Calculated properties

Q: What does transition-state theory on optB88-vdW//r2SCAN+rVV10 (no better than guessing on published processes) give for the initial uptake of Mo(C6H6)2 after the inhibitor aniline (100 Pa; a full layer wherever it stays) on W(110) (bare) against a-Si3N4 terminated by NH2 at 4.3 per nm² and NH at 4.3 per nm² (precursor partial pressure 10 Pa) (remark: r2SCAN+rVV10 missed its lab check on sticking probabilities; first steps on ideal surfaces, not a film's selectivity; one patch of a glass that a learned potential made; the limits are for a further step that takes 1 s or no time; the slab has a lower form; this approach missed its lab check on selectivity; uptake on Si3N4 may be too low; uptake on W(110) is rough)?
A: The log10 uptake-rate ratio, W(110) over Si3N4, at 150 °C (lower bound) is 6.2, the log10 uptake-rate ratio, W(110) over Si3N4, at 250 °C (lower bound) is 5.1, the log10 uptake-rate ratio, W(110) over Si3N4, at 350 °C (lower bound) is 4.4, the orders of magnitude by which uptake on W(110) is faster than on Si3N4 at 150 °C, upper limit is 8.7, the orders of magnitude by which uptake on W(110) is faster than on Si3N4 at 250 °C, upper limit is 7.0 and the orders of magnitude by which uptake on W(110) is faster than on Si3N4 at 350 °C, upper limit is 5.8.